Calculated properties

* a-SiO$_2$ with a surface OH coverage of 4.1 per nm², reaction O-[C4H12NSi]* + Hf(OtBu)4 → O-Hf(OtBu)3* + [C4H12NSi]OtBu (Hf(OtBu)4 = tetrakis(tert-butoxo)hafnium) at a full inhibitor layer of bis(dimethylamino)dimethylsilane (bound by SiMe2(NMe2)2 + H* → SiC4H12N* + C2H7N; 2.1 per nm²), 1.45 nm² periodic slab, gas held at 10 Pa: transition-state theory on ωB97M-V//r2SCAN+rVV10 (remark: not checked against measurements; crowded by its periodic images; one patch of a glass that a learned potential made; the slab has a lower form; with estimated vibrations) log10 of the rate constant of the reaction from the adsorbed state in s⁻¹ (250 °C) -14.8
* amorphous Si$_3$N$_4$ surface with 4.3 NH$_2$ nm⁻² and 4.3 NH nm⁻², reaction Mo(CO)6 → MoC6O6(NH2)* (in which the surface's Si-N bond parts, with what it took from the surface in brackets) at a full inhibitor layer of butanoic acid (bound by nPrCOOH + NH2* → C4H7O2* + NH3; 4.3 per nm²), 1.16 nm² periodic slab, gas held at 10 Pa: transition-state theory on rev-vdW-DF2//r2SCAN+rVV10 (remark: not checked against measurements; an unconfirmed saddle; its edge-sharing tetrahedra may be unusually reactive; one patch of a glass that a learned potential made; the slab has a lower form; with estimated vibrations) log10 of the rate constant of the reaction from the adsorbed state in s⁻¹ (250 °C) -10.7
* a-HfO$_2$ with a surface OH coverage of 6.7 per nm², reaction pyrrole → NC4H4* + H* (by N-H scission), 1.19 nm² periodic slab, gas held at 10 Pa: transition-state theory on HSE06-D3(BJ)//r2SCAN+rVV10 (remark: r2SCAN+rVV10 missed its lab check on sticking probabilities; a higher saddle may lie on the way; an approximate top, which may be no true saddle; one patch of a glass that a learned potential made; with estimated vibrations) log10 of the rate constant of the reaction from the adsorbed state in s⁻¹ (250 °C) 6.5
* a-Al$_2$O$_3$ with a surface OH coverage of 7.2 per nm², reaction O-H* + AlMe2(OiPr) → O-AlMe2* + iPrOH (AlMe2(OiPr) = isopropoxodimethylaluminium) at a full inhibitor layer of aniline (bound by aniline + OH* → C6H6N* + H2O; 4.5 per nm²), 1.11 nm² periodic slab, gas held at 10 Pa: transition-state theory on optB88-vdW//r2SCAN+rVV10 (remark: not checked against measurements; a higher saddle may lie on the way; one patch of a glass that a learned potential made; the slab has a lower form; with estimated vibrations) log10 of the rate constant of the reaction from the adsorbed state in s⁻¹ (250 °C) -18.7